Calculated properties

r2SCAN+U run on Ag3Cu2PuO6 (C2/m) finished: net moment = 0.00 μB/atom